Computed values

Neutral Va$_{\mathrm{Hf}}$ in TiHf$_{2}$CN$_{2}$ (P-3m1) (24-atom cell, from the pure elements) was studied in PBE, where its defect formation energy equals 5.30 eV.